First-principles data

HSE06 predicts that Be substituting for C in 3C-silicon carbide (F-43m, #216) (charge state 0, 2 unpaired spins) (remark: from a small supercell, whose images affect the defect strongly) has a distance from Be to Si (the nearest Si) of 2.01 Å, a stretching force constant between Be and Si (the nearest Si) of 12.2 eV/Å², a distance from Be to Si (the 2nd nearest Si) of 2.02 Å, a stretching force constant between Be and Si (the 2nd nearest Si) of 9.7 eV/Å², a distance from Be to Si (the 3rd to 4th nearest Si) of 2.06 Å and a stretching force constant between Be and Si (the 3rd to 4th nearest Si) of 9.3 eV/Å².